| crystal | space group | system | theory | remark | result | lab value |
|---|---|---|---|---|---|---|
| CdS | P63mc | at 4.5 GPa | PBEsol | - | calculated VBM–CBM gap 1.0 eV | CdS (phase not stated) at ambient pressure: band gap 2.43 eV (298 K, direct, bulk value) |
| SnSi7C8 | No. 156 | -3% strain applied along the [0001] axis | r2SCAN+D3(BJ) | without LO-TO splitting | top zone-centre optical mode 1012 cm-1 | - |
| rutile GeO2 | No. 136 | at 10 GPa | r2SCANh | - | calculated VBM–CBM gap 3.8 eV | GeO2 (rutile, P42/mnm) at ambient pressure: band gap 4.6 eV |
| silver manganese vanadium fluoride (Ag2MnV2F14) | No. 12 | - | r2SCAN | - | maximum local spin moment 4.490 Bohr magnetons | - |
| indium cobalt fluoride (In2CoF4) | No. 139 | - | r2SCAN+rVV10 | - | net spin moment 0.4 μB/atom | - |
| CdZn3SSe3 | No. 160 | - | SevenNet-l3i5 (machine-learned potential) | - | compression modulus 56 GPa | - |
| magnesium zinc oxide (MgZn3O4) | No. 121 | under biaxial strain of -1.5% in the (001) plane | PBE | - | a 4.551 Å; cell parameter along the c axis 9.437 Å; ρ_calc 4.832 g/cm³; nearest-neighbor distance averaged over all atoms 1.986 Å; minimum first-shell distance around Zn 2.001 Å; longest Zn bond length in the first coordination shell 2.001 Å | - |
| Sr4Sn3 intermetallic | No. 220 | constrained to the Sr4Bi3 lattice | PBE | - | density of electronic states g(E) within roughly 0.4 eV on either side of the Fermi level 1.177 states/eV per atom | - |